Simulation summary

formula	space group	system	theory	remark	result
(111)-oriented L12 Fe3Ni surface	Pm-3m, no. 221	6.0 Å slab	r2SCAN	doubtful: it includes the strain energy of another functional's geometry	γ_surf 2.15 J m-2
ordered Mg0.5Zn1.5AgF5	Cm, no. 8	-	PBEsol	-	bulk modulus 74 GPa
ordered Mg0.2Hg0.8S0.2Te0.8	Imm2, no. 44	-	r2SCAN	-	heat of formation -0.40 eV/atom
Sr4Zn2SbP3	Cm	-	BEEF-vdW	doubtful: it includes the strain energy of another functional's geometry	alloy formation enthalpy from the Ibam parent compounds Sr2ZnSb2 and Sr2ZnP2 25.79 meV per atom
Fe2Ga2IrRuTi2	P-4m2, no. 115	-	LDA	-	D(E) averaged from about 0.4 eV below to about 0.4 eV above EF 0.834 states/eV per atom; spin polarisation in the vicinity of the Fermi level -8.34 %; maximum local spin moment 0.141 μB
Sn3CuO4	-	sheet	vdW-DF2	doubtful	work function 5.00 eV
Cl6NbRb2	Fm-3m, no. 225	Cl-site S, sublattice concentration 1/24	r2SCAN	-	lattice parameter a 10.08 Å; avg. dopant–NN distance 2.192 Å; ΔV/V (per-atom volumes) 0.439 %
Ge	P42/mnm	neutral Ge vacancy (site 2 of 2), 48-atom cell, from the pure elements	GFN1-xTB (tight binding)	-	energy of formation 1.33 eV
BrRhTe	P3m1, no. 156	-	r2SCAN+D3(BJ)	-	lattice parameter a 3.738 Å; lattice parameter c 6.223 Å; volumetric mass density 6.845 g/cm3; average nearest-neighbour interatomic distance 2.601 Å; average spacing between adjacent layers 6.223 Å
ordered InSe0.125S0.875	Pm, no. 6	S-site O (site 4 of 7), sublattice concentration 1/14	PBEsol	doubtful: it relaxed to a cell whose proportions differ from the given one's by over 8%	ΔE_sub -1.08 eV
BiIn2Sb	P4mm, no. 99	-	HSE06	-	calculated VBM–CBM gap 0.00 eV
As2BeGeNa2	P3m1, no. 156	neutral antisite Ge on the As sublattice (next to 3 Ge), 54-atom supercell, referenced to the pure elements	r2SCAN	-	energy of formation 1.37 eV